{"compound": "La4ZrPb3O4", "space_group": "I4mm", "method": "r²SCAN", "V/N [A^3/atom]": 24.5}
{"compound": "Ni₃Al₂Bi", "space_group": "P6̄m2", "method": "r²SCAN", "E_f [eV atom⁻¹]": -0.23}